Task: estimate the PBEsol result for Zr2Ni4GaSb [P-3m1] (uniaxially strained by +1% along [1-100]).
Answer: cell volume per atom 14.9 Å³ per atom

Q: What does MVS give for Ba2LuWO6 [P4/mmm] (uniaxially strained by -1% along [100])?
A: The electronic density of states near the Fermi level (within about 0.2 eV) is 0.127 states/eV per atom.

Q: What does HSE06 give for Cd2Mn2SeTe3 [P3m1]?
A: The calculated band gap E_g is 1.45 eV.

Task: estimate the LDA result for Sr4Zn [I4/mmm].
Answer: ΔH_f 0.00 eV/atom

Task: estimate the r2SCAN result for Al3As2Sb [P-3m1].
Answer: ΔH_f -0.17 eV/atom

Task: estimate the r2SCANh result for C6H14N8NiO2 [P21/c] (at 8 GPa).
Answer: calculated band gap E_g 2.29 eV

Q: What does MVS give for anticotunnite lithium oxide (8 GPa)?
A: The electron effective mass is 1.04 m_e.

Task: estimate the r2SCAN+rVV10 result for Ge3SbO4F3 [R3].
Answer: electron effective mass 2.72 m_e